Computed values

Task: estimate the r²SCAN result for orthorhombic Se5 Sn1 Zn4 (space group Imm2).
Answer: first-shell Zn bond distance (max.) 2.590 Å

Q: What does PBE0+SOC give for BaO3 (space group Aea2)?
A: The bulk modulus B_0 is 49 GPa.

Task: estimate the MVS result for K2LiNbO4 (space group I-4).
Answer: calculated bandgap energy 5.60 eV

Q: What does PBEsol give for chalcopyrite CuInTe2 (shear strain of +1.8% between the [110] and [001] directions)?
A: The strain-induced change in total energy is 0.823 meV atom⁻¹ and the τ is 0.496 GPa.

Q: What does HISS+SOC give for Rb2Cu2HfS4 (space group C222)?
A: The V/N is 24.7 Å³ per atom.

Q: What does LDA give for Cs2CdGeS4 (space group I-4)?
A: The V/N is 28.3 Å³ per atom.

Task: estimate the HSE06 result for cubic Au1 Ru1 Zn2 (space group Fm-3m).
Answer: frequency of the lowest Γ-point optical mode (negative values denote imaginary frequencies) 146.1 1/cm

Task: estimate the rVV10 result for monoclinic Nb3 S8 Se1 (space group C2/m).
Answer: DOS within ~0.4 eV of E_F 0.563 states/eV per atom and maximum phonon frequency at Γ (simulation cell) 351.5 1/cm

Q: What does SevenNet-l3i5 (machine-learned potential) give for rhombohedral Cd3 S7 Zn4 (space group R3m)?
A: The heat of formation is -0.72 eV/atom.

Q: What does HSEsol give for rhombohedral Ba2 Pt1 (space group R-3m)?
A: The calculated bandgap energy is 0.00 eV.

Q: What does PBEsol give for Ti6NbMoGe4 (space group C2/m) (remark: without LO-TO splitting)?
A: The maximum zone-center phonon frequency (no LO-TO splitting) is 320 1/cm.

Q: What does PBEsol give for tetragonal Al3 Pd1 Pt2 (space group P4/mmm)?
A: The V/N is 14.2 Å³ per atom.